1. CuSn3O4 (P4mm), at 1.5 GPa: DFT-r2SCAN DOS within ~0.2 eV of E_F 0.197 states/eV per atom